Calculations on the band of the rock of CH2 bonded to two C (mixed with the rock of CH3 bonded to C; one mode per cell) at the reacting site before the step O-Ru(EtCp)* + N2H4 → O-Ru(NHNH2)* + EtCpH (earlier: Ru(EtCp)(dmpd) binds at O-H and loses dmpd as Hdmpd; dmpd = 2,4-dimethylpentadienyl) on α-cristobalite SiO$_2$(101) slab bearing 4.9 single silanols (≡Si-OH) per square nanometer of surface (1.6 nm² cell) with DFT (PBEsol) (remark: not checked against measurements; another conformer than in r2SCAN+rVV10; rough, from few k-points) yield an IR intensity per cell summed over both in-plane directions of 8.8 km/mol.